First-principles data

| formula | case | theory | remark | result |
|---|---|---|---|---|
| α-cristobalite SiO2(101) with 4.9 single silanols per nm² | band of the symmetric Hf-C stretch of CH bonded to two C and Hf (mixed with the skeletal bend at Hf bonded to five C and three O; one mode per cell) at the reacting site after the step O-Hf(C5H5)(NMe2)(OH)* + H2O → O-Hf(C5H5)(OH)2* + HNMe2 (earlier: HfCp(NMe2)3 binds at O-H and loses NMe2 as HNMe2, then H2O replaces the grafted group's NMe2 with OH, releasing HNMe2), 1.6 nm² cell | r²SCAN+rVV10 | the product may have lower forms | mean length of the stretching bonds 2.504 Å; Cartesian force constant between the bond's two atoms (along the bond) 3.2 eV/Å² |
| amorphous InGaZnO4 with 6.9 OH per nm² | band of the O-H stretch of hydrogen-bonded OH bonded to two Zn (one mode per cell) at the reacting site before the step O-AlCl2* + H2O → O-AlCl(OH)* + HCl (earlier: AlCl3 monomer binds at O-H and loses Cl as HCl), 1.2 nm² cell | DFT (PBEsol) | one small patch, and a learned potential made the glass | mean length of the stretching bonds 0.988 Å |
| TiN(111) with a full layer of O on the sites of the next N layer and H on one O in three | band of the symmetric Ti-O stretch of OH bonded to three Ti (mixed with the Ti-O stretch of O bonded to three Ti; the higher in wavenumber of 2 such; 3 modes per cell), in-plane cell area of 0.9 nm² | DFT (PBEsol) | an idealized termination | mean length of the stretching bonds 2.129 Å |
| bare Mo(110) | band of the Mo-C stretch of C bonded to three Mo and O (one mode per cell) at the reacting site after the step W(CO)6 → W(CO)5* + CO*, 1.1 nm² cell | DFT (PBEsol) | the product may have lower forms | mean length of the stretching bonds 2.142 Å |
| amorphous Si3N4 with 4.3 NH2 and 4.3 NH per nm² | band of the Si-N stretch of NH2 bonded to Si (mixed with the wag of NH2 bonded to Si; the lower in wavenumber of 2 such; one mode per cell) at the reacting site before the step N-H* + SiMe3(NMe2) → N-SiMe3* + HNMe2, 1.2 nm² cell | DFT (PBEsol) | one small patch, and a learned potential made the glass | mean length of the stretching bonds 1.748 Å |
| pristine Ru(0001) slab | band of the symmetric Ru-O stretch of O bonded to three Ru (the higher in wavenumber of 2 such; one mode per cell) at the reacting site after the step RuO4 → RuO3* + O*, in-plane cell area of 1.0 nm² | rev-vdW-DF2 | the product may have lower forms | mean length of the stretching bonds 1.990 Å |
| clean Si(001)-2×1 | band of the symmetric Si-Cl stretch of Cl bonded to Si (mixed with the Si-Si stretch of Si bonded to three Cl and Si; the higher in wavenumber of 2 such; one mode per cell) at the reacting site after the step SiHCl3(g) → SiCl3* + H* (at the two atoms of one dimer (bare Si and bare Si)), 2.4 nm² cell | r²SCAN+rVV10 | the product may have lower forms | mean length of the stretching bonds 2.055 Å; Cartesian force constant between the bond's two atoms (along the bond) 13.8 eV/Å²; share of the named motion in the band 43 % |
| clean 2×1-reconstructed Ge(001) surface | band of the antisymmetric As-H stretch of AsH2 bonded to Ge (one mode per cell) at the reacting site after the step AsH3(g) → AsH2* + H* (at the two atoms of one dimer (bare Ge and bare Ge)), in-plane cell area of 2.6 nm² | r²SCAN+rVV10 | the product may have lower forms | mean length of the stretching bonds 1.525 Å; Cartesian force constant between the bond's two atoms (along the bond) 16.5 eV/Å² |
| pristine Ir(111) slab | band of the C-C stretch of CH bonded to two C and Ir (mixed with the skeletal bend at Ir bonded to two C and 9 Ir; the 3rd highest in wavenumber of 3 such; one mode per cell) at the reacting site after the step RuCp2 → Ru(C5H5)* + C5H5*, in-plane cell area of 1.0 nm² | r²SCAN+rVV10 | the product may have lower forms | mean length of the stretching bonds 1.477 Å; Cartesian force constant between the bond's two atoms (along the bond) 21.2 eV/Å²; share of the named motion in the band 58 % |
| pristine Ag(111) slab | band of the symmetric Si-C stretch of CH3 bonded to Si (one mode per cell) at the reacting site after the step SiMe3(NMe2) → SiMe3* + NMe2*, in-plane cell area of 1.2 nm² | rev-vdW-DF2 | the product may have lower forms | mean length of the stretching bonds 1.901 Å |
| pristine W(110) slab | band of the antisymmetric C-H stretch of CH2 bonded to C and S (mixed with the antisymmetric C-H stretch of CH3 bonded to C; one mode per cell) at the reacting site after the step EtSH → SEt* + H* (EtSH dissociates at a bond to H), in-plane cell area of 1.1 nm² | rev-vdW-DF2 | the product may have lower forms | mean length of the stretching bonds 1.101 Å |
| saturated GaN(10-10) with one Ga–NH2 bond per topmost Ga and one N–H bond per topmost N | band of the N-H stretch of hydrogen-bonded NH2 bonded to Ga (one mode per cell) at the reacting site after the step N-H* + HfCl4 → N-HfCl3* + HCl, in-plane cell area of 1.0 nm² | rev-vdW-DF2 | the product may have lower forms | mean length of the stretching bonds 1.039 Å |